Simulation summary

Compound  Space group  System  Functional  Result
rutile ruthenium(IV) oxide  -  +1% (110) biaxial strain  r²SCAN  average DOS within approximately ±0.2 eV of the Fermi level 0.514 states/eV per atom; ⟨σ∥⟩ (tension positive) 6.609 GPa
BePb2SnTe4  P2/m  -  PBEsol  average DOS within approximately ±0.2 eV of the Fermi level 0.096 states/eV per atom
Ca2Ni4AgSn3  P-4m2  -  PBEsol  average DOS within approximately ±0.2 eV of the Fermi level 0.649 states/eV per atom
Nb8Fe  Fmmm  -  PBEsol  average DOS within approximately ±0.2 eV of the Fermi level 0.982 states/eV per atom; Voigt–Reuss–Hill shear modulus 48.88 GPa; Hill-averaged Young's modulus 135.1 GPa; Poisson's ratio (Voigt–Reuss–Hill average) 0.382; longitudinal acoustic velocity (polycrystalline average) 5.382 km s⁻¹; polycrystalline transverse sound velocity 2.348 km s⁻¹
Ti3AuIn2  P4/mmm  -  HSE06  average DOS within approximately ±0.2 eV of the Fermi level 0.568 states/eV per atom
1T-zirconium ditelluride  -  [11-20], [1-100] shear strain component = +3.6%  r²SCAN+rVV10  average DOS within approximately ±0.2 eV of the Fermi level 0.231 states/eV per atom; average vF 4.061 10⁵ m/s
Ru3Co2Rh3  Pmm2  P = 2.5 GPa  BEEF-vdW  average DOS within approximately ±0.2 eV of the Fermi level 1.310 states/eV per atom; DOS spin polarization near EF 5.68 %; largest local spin magnetic moment μ_spin 1.510 μB
HfZr4C4O  I4/mmm  -  SCAN  average DOS within approximately ±0.2 eV of the Fermi level 0.176 states/eV per atom